{"formula": "hydroxylated monoclinic HfO2(-111), with 2.3 terminal OH and 2.3 bridging OH per nm²", "case": "Hf atom (in C13H17Hf; bonded to 11 C, and to O of the surface) of the adsorbed product of the step O-H* + Hf(MeCp)2Me(OMe) → O-Hf(MeCp)2Me* + MeOH, coverage 0.76 per nm²", "xc": "HSE06 ΔSCF on r2SCAN+rVV10 geometries", "remark": "not checked against measurements; the product may have lower forms; less sure for a transition metal in a compound", "core-level Hf 4f7/2 binding-energy shift (relative to Hf bonded to O and 11 C in gaseous Hf(MeCp)2Me(OMe)) [eV]": -0.24}